Calculated properties

With DFT-PBEsol, we obtain for ordered ZnS0.5Se0.5 in Cm, no. 8 (Cm ordering, 61% unlike pairs) an energy relative to the Cm order with 44% unlike pairs of -3.139 meV/atom.